First-principles data

According to r²SCAN on HSE06 geometries, Ga on As's site next to a vacancy of As in zinc-blende GaAs [F-43m] (charge +2, spin 1/2, about Cs symmetry, nucleus: Ga with 4 As at 2.45 to 2.47 Å, 6.15 Å from the atom with the most spin, mean of 2 alike) (remark: probably depends on the cell's size) has a site spin magnetisation (Voronoi-cell integration) of 0.019 electrons.